| crystal | symmetry | theory | result |
|---|---|---|---|
| Cs3LiCo2Br8 | P-3m1 | r2SCAN+U+rVV10 | nearest-neighbour Co–Br distance 2.36 angstrom; nearest-neighbour Li–Br distance 2.74 angstrom; nearest-neighbour Cs–Br distance 3.44 angstrom |
| LaSb3 | C2/m | r2SCAN+rVV10 | shortest Sb–Sb bond length 2.88 angstrom; nearest-neighbour La–Sb distance 3.33 angstrom |
| Mg2ZrPt | F-43m | r2SCAN | shortest Mg–Mg bond length 2.86 angstrom; nearest-neighbour Zr–Pt distance 2.86 angstrom |
| Ti2PdCu2Zn2 | R-3m | r2SCAN | shortest Ti–Ti bond length 2.49 angstrom; nearest-neighbour Cu–Zn distance 2.51 angstrom; nearest-neighbour Pd–Zn distance 2.60 angstrom |
| Sc3Mg3Pt2Au | P-62m | r2SCAN | nearest-neighbour Mg–Au distance 2.68 angstrom; nearest-neighbour Mg–Pt distance 2.71 angstrom; nearest-neighbour Sc–Pt distance 2.91 angstrom |
| LaIrGeP | P4/nmm | r2SCAN | nearest-neighbour Ge–P distance 2.31 angstrom; nearest-neighbour Ir–Ge distance 2.45 angstrom; nearest-neighbour La–P distance 3.03 angstrom |
| C16H16N4O | P-1 | r2SCAN+rVV10 | nearest-neighbour H–N distance 1.03 angstrom; nearest-neighbour C–H distance 1.08 angstrom; nearest-neighbour C–O distance 1.25 angstrom; nearest-neighbour C–N distance 1.29 angstrom |
| Pd4Ag2Au5 | P-1 | r2SCAN | nearest-neighbour Ag–Au distance 2.83 angstrom; nearest-neighbour Pd–Au distance 2.83 angstrom |
| RhPtCu2 | C2/m | r2SCAN | nearest-neighbour Rh–Cu distance 2.61 angstrom; nearest-neighbour Pt–Cu distance 2.64 angstrom |
| Rh2Ga | I4/mmm | r2SCAN | nearest-neighbour Rh–Ga distance 2.55 angstrom |
| Fe2Pt9Cu | P4/mmm | r2SCAN | nearest-neighbour Fe–Pt distance 2.70 angstrom; shortest Pt–Pt bond length 2.74 angstrom; nearest-neighbour Pt–Cu distance 2.75 angstrom |
| BaMgGaSn2 | I-4m2 | r2SCAN | nearest-neighbour Ga–Sn distance 2.89 angstrom; nearest-neighbour Mg–Sn distance 2.89 angstrom; nearest-neighbour Ba–Sn distance 3.70 angstrom |
| bismuth scandate | Pnma | r2SCAN | nearest-neighbour Sc–O distance 2.06 angstrom; nearest-neighbour Bi–O distance 2.16 angstrom |
| La3Y2NbN6 | C2/m | r2SCAN | nearest-neighbour Nb–N distance 2.22 angstrom; nearest-neighbour Y–N distance 2.43 angstrom; nearest-neighbour La–N distance 2.54 angstrom |
| SrCa2B18 | P4/mmm | r2SCAN | shortest B–B bond length 1.67 angstrom; nearest-neighbour Ca–B distance 3.05 angstrom; nearest-neighbour Sr–B distance 3.06 angstrom |
| 2H-tantalum(IV) sulfide | - | r2SCAN+rVV10 | nearest-neighbour Ta–S distance 2.47 angstrom |
| CaAu3Sb | P2_1/c | r2SCAN | nearest-neighbour Au–Sb distance 2.77 angstrom; nearest-neighbour Ca–Au distance 2.98 angstrom |
| PdSeS | P3m1 | r2SCAN+rVV10 | nearest-neighbour Pd–S distance 2.43 angstrom; nearest-neighbour Pd–Se distance 2.49 angstrom |
| Ra2Mn(OH)6 | P2_1/c | r2SCAN+U | nearest-neighbour O–H distance 0.97 angstrom; nearest-neighbour Mn–O distance 2.14 angstrom; nearest-neighbour Ra–O distance 2.78 angstrom |
| Mn2FeCo | F-43m | r2SCAN | nearest-neighbour Mn–Co distance 2.54 angstrom; nearest-neighbour Mn–Fe distance 2.54 angstrom; shortest Mn–Mn bond length 2.54 angstrom |
| Sr4Au2N | I4/mmm | r2SCAN | nearest-neighbour Sr–N distance 2.55 angstrom; nearest-neighbour Sr–Au distance 3.18 angstrom |
| Th4Si3S | I4/mmm | r2SCAN | nearest-neighbour Th–Si distance 2.98 angstrom; nearest-neighbour Th–S distance 2.99 angstrom |
| Sr2YMnO5 | Cmc21 | r2SCAN+U | nearest-neighbour Mn–O distance 1.91 angstrom; nearest-neighbour Y–O distance 2.20 angstrom; nearest-neighbour Sr–O distance 2.44 angstrom |
| Ba2YPoO6 | R-3 | r2SCAN | nearest-neighbour Po–O distance 2.15 angstrom; nearest-neighbour Y–O distance 2.23 angstrom; nearest-neighbour Ba–O distance 2.75 angstrom |
| Ba2InSn3 | Cm | r2SCAN | nearest-neighbour In–Sn distance 2.89 angstrom; shortest Sn–Sn bond length 2.92 angstrom; nearest-neighbour Ba–In distance 3.52 angstrom; nearest-neighbour Ba–Sn distance 3.53 angstrom |
| Tl2BeGeTe4 | I-42m | r2SCAN+rVV10 | nearest-neighbour Be–Te distance 2.50 angstrom; nearest-neighbour Ge–Te distance 2.60 angstrom; shortest Tl–Tl bond length 3.31 angstrom |
| SrLaAgSe3 | Cmcm | r2SCAN+rVV10 | nearest-neighbour Ag–Se distance 2.62 angstrom; nearest-neighbour La–Se distance 3.02 angstrom; nearest-neighbour Sr–Se distance 3.10 angstrom |
| Y2Ni4InGa3 | P-4m2 | r2SCAN | nearest-neighbour Ni–Ga distance 2.33 angstrom; nearest-neighbour Ni–In distance 2.53 angstrom; nearest-neighbour Y–Ni distance 3.10 angstrom |
| Bi3Mn2Sb3O14 | R-3m | r2SCAN+U | nearest-neighbour Sb–O distance 1.95 angstrom; nearest-neighbour Mn–O distance 2.02 angstrom; nearest-neighbour Bi–O distance 2.36 angstrom |
| Li3AgS2 | Ibam | r2SCAN | nearest-neighbour Ag–S distance 2.35 angstrom; nearest-neighbour Li–S distance 2.43 angstrom |
| Ac2FeNpO8 | P-1 | r2SCAN+U | nearest-neighbour Fe–O distance 1.81 angstrom; nearest-neighbour Np–O distance 1.88 angstrom; nearest-neighbour Ac–O distance 2.44 angstrom |
| Y2ScIn3Se6 | C2/m | r2SCAN+rVV10 | nearest-neighbour Sc–Se distance 2.74 angstrom; nearest-neighbour Y–Se distance 2.85 angstrom; nearest-neighbour In–Se distance 3.21 angstrom |